Computed values

| Crystal | Space group | Case | Method | Result | lab value |
|---|---|---|---|---|---|
| Si₆₃C | P-43m, no. 215 | without spin polarization | HSE06 | computed VBM–CBM gap 1.10 eV | - |
| Mn₃Pt₇ (201) | C2/m, no. 12 | - | r2SCAN | specific surface energy 2.03 J/m2 | - |
| ThIrGa | P-62m, no. 189 | - | r2SCAN | cell volume per atom 20.6 Å^3/atom | - |
| LaIn2Bi | P4/mmm | - | r2SCAN+rVV10 | average vacancy-set energy 0.91 eV | - |
| Hf₃N | R-3c, no. 167 | - | r2SCAN | mass density 13.16 g/cm3; formation energy with respect to competing phases 23 meV/atom; cohesive energy 7.00 eV atom⁻¹; total density of states (TDOS) at EF 0.66 per eV per atom | - |
| zinc-blende ZnS | F-43m | - | r2SCAN | mass density 4.13 g/cm3; formation energy with respect to competing phases -599 meV/atom; cohesive energy 3.19 eV atom⁻¹ | density 4.087 g/cm³ (cubic (-43m), single crystal), cohesive energy 3.17 eV per atom (β, 298 K) |
| Ti5MoN6 | C2/m | dilute Au solute | r2SCAN | dissolution energy of gold 5.04 eV; Au solution enthalpy at saturation 5.04 eV; V(cell with one Au solute) − V(pristine cell) 7.7 Å3 | - |
| Ag₂Ga₂TeSe₃ | C2, no. 5 | - | r2SCAN | mass density 5.69 g/cm3; formation energy with respect to competing phases 9 meV/atom; cohesive energy 3.14 eV atom⁻¹ | - |
| CrFe₂AlB₄ | Pmmm, no. 47 | - | r2SCAN | mass density 5.69 g/cm3; formation energy with respect to competing phases 27 meV/atom; cohesive energy 5.45 eV atom⁻¹; total density of states (TDOS) at EF 0.32 per eV per atom | - |
| Hg8Zn3FeSe12 | P1 | - | r2SCAN+rVV10 | bulk elastic modulus 57 GPa | - |
| Hg₂Cd | I4/mmm, no. 139 | - | r2SCAN+rVV10 | mass density 12.45 g/cm3; formation energy with respect to competing phases 0 meV/atom; cohesive energy 0.95 eV atom⁻¹; total density of states (TDOS) at EF 0.27 per eV per atom | - |
| ZrPdZn | P6₃/mmc, no. 194 | - | r2SCAN | magnetization M 0.00 μ_B/atom | - |
| RbPaO3 | Pm-3m | (210) surface | r2SCAN+rVV10 | specific surface energy 1.31 J/m2 | - |
| Ga2V4O9 | P-3c1 | - | r2SCAN | maximum local magnetic moment 1.49 Bohr magnetons; saturation magnetisation μ_0M_s 0.00 T; energetic preference for ferromagnetism over the lowest-lying alternative ordering -15 meV per magnetic atom | - |
| CsCl-type ThBi | - | - | r2SCAN+rVV10 | average vacancy-set energy 1.41 eV | - |
| SrMg2Ga2N4 | Cm | - | HSE06 | Nv*K* for holes (HSE06) 2.0; HSE06 hole effective mass along the lightest direction 1.90 mₑ; largest principal hole effective mass (HSE06) 2.75 mₑ; min[E_VB1(k) − E_VB2(k)] for the top two valence bands near the VBM (HSE06) 0.01 eV; assured HSE06 complexity factor for holes 1.9; assured HSE06 hole DOS effective mass 3.09 mₑ | - |
| Hf₃CuSi₃ | C2/m, no. 12 | - | r2SCAN | computed VBM–CBM gap 0.00 eV | - |
| DyNiGe₂ (131) | Cmcm, no. 63 | - | RPBE | energy of hydrogen adsorption with the revised Perdew–Burke–Ernzerhof (RPBE) functional -0.04 eV; energy of sulfur adsorption with the revised Perdew–Burke–Ernzerhof (RPBE) functional -1.44 eV; hydrogen adsorption energy minus sulfur adsorption energy calculated with the RPBE functional 1.40 eV | - |
| ordered Sr₀.₇₅Ca₀.₂₅S | Cmmm, no. 65 | - | r2SCAN+rVV10 | computed direct band gap 2.80 eV | - |
| Cd₂ZnS₃ | Cmc2₁, no. 36 | - | r2SCAN+rVV10 | shear modulus G 21 GPa; Young's modulus E 57 GPa | - |
| Mg₂Pt₅Ge (041) | Pbam, no. 55 | - | r2SCAN | workfunction 4.76 eV | - |
| PrCo₂Ge₂ | I4/mmm, no. 139 | without spin polarization | r2SCAN | E_f -0.50 eV atom⁻¹ | - |
| Ra5Ga6O14 | Cmc21 | (110) surface | r2SCAN | VBM depth below vacuum 4.08 eV | - |
| Ti₃Fe₅P₄ | Pm, no. 6 | - | r2SCAN | elongation ratio of the Wulff shape 1.03; Wulff shape flatness 1.012; relative area of the most exposed facet family in the Wulff construction 35 %; average surface energy of the equilibrium crystal shape 1.81 J/m2; formation energy of a 5 nm nanoparticle -0.625 eV atom⁻¹; particle sphericity from the Wulff construction 0.92 | - |